DFT results

* TaWCN [Pmm2], lattice parameters set to TaNbCN values: GGA-PBE average nearest-neighbor distance ⟨dNN⟩ 2.235 Å, ⟨dNN⟩ (W site, 6-fold coordination) 2.234 Å
* zinc-blende InSb [F-43m]: GGA-PBEsol average nearest-neighbor distance ⟨dNN⟩ 2.813 Å, unit-cell parameter a 6.496 Å, ⟨dNN⟩ (In site, 4-fold coordination) 2.813 Å; vs lab value: a = 6.48 Å (cubic)
* titanium aluminium carbide 312 MAX phase, (0001) biaxial strain, ε∥ = -3%, ε⊥ = 0: r²SCAN average nearest-neighbor distance ⟨dNN⟩ 2.195 Å, minimum distance from Al to its nearest neighbors 2.842 Å, maximum distance from Al to its first-shell neighbors 2.980 Å
* cubic lead titanium oxide [Pm3̄m], relaxed from Pm-3m: GGA-PBEsol average nearest-neighbor distance ⟨dNN⟩ 2.123 Å, unit-cell parameter a 3.921 Å, d_min(Pb–any atom) 2.773 Å; vs lab value: a = 3.96 Å (cubic perovskite)